## SiMe3(NHSiMe3) adsorbed on bare Ti(0001), coverage 0.84 per nm², intact
r2SCAN+rVV10 results
remark: the slab's magnetism is unchecked; the slab's magnetism is probably much exaggerated; at best metastable, as a reacted form is lower in r2SCAN+rVV10
deformation energy of the substrate: 0.34 eV
ΔE_def of the adsorbate: 0.45 eV
adsorbate-slab interaction energy, excluding deformation energies: -1.50 eV
E_ads,nl (nonlocal dispersion part of the adsorption energy): -0.67 eV

## PtI2 adsorbed on the Pt (111) facet
detailed balance with unit sticking on optB88-vdW//rev-vdW-DF2 results
remark: the same calculation in rev-vdW-DF2 missed its lab check on binding energies
common logarithm of the desorption rate coefficient k_des in s⁻¹ at 200 °C: -28.0
common logarithm of the desorption rate coefficient k_des in s⁻¹ at 300 °C: -20.1
common logarithm of the desorption rate coefficient k_des in s⁻¹ at 400 °C: -14.6

## reaction Rh(EtCp)(cod)* → Rh(EtCp)* + cod* on Rh(111) precovered with 10.2 H per nm², 1.57 nm² cell, cod: 1,5-cyclooctadiene
harmonic transition-state theory on optB88-vdW//rev-vdW-DF2 results
remark: the same calculation in rev-vdW-DF2 missed its lab check on clean surfaces' barriers; any barrier to entering the layer is left out; DFT didn't follow the whole path; may be too fast, as any rise to the separated fragments isn't counted
log10 of the reactive sticking coefficient at 300 °C, neglecting site blocking by the layer: -2.9

## AlN(10-10), with one NH2 on each top Al and one H on each top N, reaction N-AlMeCl* + NH2 → N-AlCl(NH2)* + Me (ligand's substitution by a radical; following N-H* + AlMe2Cl → N-AlMeCl* + CH4; the grafted Al is bonded to one N and one NH2 of the surface), 0.93 nm² cell
r2SCAN+rVV10 results
zero-point correction to the barrier height measured from the adsorbed reactants: 0.10 eV
ΔZPE (separated reactants → transition state): 0.13 eV
ΔE_ZPE of reaction, separated products minus separated reactants: 0.03 eV